DFT results

At the DFT (PBE) level, ErCo4B4 (P42/nmc, No. 137) shows a volume of 10 Å³/atom.
At the DFT (PBE) level, Ba2CuF6 (Cmce, No. 64) shows a net magnetic moment of 0.1 μB/atom.
At the DFT (PBE) level, LiBOF2 (Cc) shows a net magnetic moment of 0.0 μB/atom.
According to r2SCAN meta-GGA, LaGa2Ge2 (P-3m1) has a density of 6.17 g/cm³, an energy above competing phases of 33 meV/atom, a cohesive energy of 3.97 eV/atom and a states at Fermi level of 0.34 per eV per atom.
At the r2SCAN meta-GGA level, La2CeO5 (R-3m) shows a formation energy of -3.7 eV/atom.
According to r2SCAN meta-GGA, LiNdPb6 (P4mm, No. 99) has a density of 10.20 g/cm³, an energy above competing phases of 13 meV/atom and a states at Fermi level of 0.37 per eV per atom.
According to r2SCAN+U, Ni3SbO6 (P1) has a density of 6.37 g/cm³ and an energy above competing phases of 29 meV/atom.
According to HSEsol, CsCu2As (Fd-3m, No. 227) has a net magnetic moment of 0.0 μB/atom.